First-principles data

Compound & Symmetry & Functional & Average distance from Li to its 12 nearest neighbors [angstrom] \\
\hline
LiSc$_{3}$ & Immm & DFT-PBEsol & 3.160 \\